Simulation summary

[Fe(H3SiO4)(OH)(H2O)4]⁺ in aqueous solution, octahedral, sextet, ligand bound by 1 O, protonated at O ×3; ligand, in any protonation state: silicate by ωB97M-V/SMD//B3LYP-D4 with no outer waters => ligand O–Fe Wiberg bond order 0.47, WBI(Fe–OH) 0.61, Fe–Ow Wiberg bond index (min) 0.15, Fe–H₂O Wiberg bond order (highest value) 0.20